Formula  System  Theory  Remark  Net Ir growth per cycle (200 °C) [atoms/nm²]
(MeCp)Ir(CHD)/N₂O thermal ALD process for Ir on Ir(111)  doses: 10 Pa for 2 s then 100 Pa for 10 s, with 5 s purges, chd: 1,3-cyclohexadiene  a mean-field microkinetic model on optB88-vdW//rev-vdW-DF2 (worse than guessing on published processes)  this model missed its lab check; the model has no sink for the precursor's carbon, so any that stays limits growth; self-limited growth, with solid C favoured  1.9